Calculated properties

| Compound | System | Method | Remark | Arrhenius activation energy of molecular desorption (250 °C) [eV] | Log10 of the rate constant of molecular desorption in s⁻¹ (150 °C) | Log10 of the rate constant of molecular desorption in s⁻¹ (250 °C) | Log10 of the rate constant of molecular desorption in s⁻¹ (350 °C) |
|---|---|---|---|---|---|---|---|
| amorphous SiO$_{2}$ surface with an OH density of 4.1 nm⁻² | bis(acetylacetonato)dicarbonylruthenium adsorbed on a full inhibitor layer of bis(dimethylamino)dimethylsilane (bound by SiMe2(NMe2)2 + H* → SiC4H12N* + C2H7N; 2.1 per nm²), less one molecule per cell,, 1.45 nm² of surface per supercell | transition-state theory on ωB97M-V//r2SCAN+rVV10 | not checked against measurements; one patch of a glass that a learned potential made; the reference layer relaxed to a lower form; the slab has a lower form; with estimated vibrations | 1.21 | 4.3 | 7.1 | 8.9 |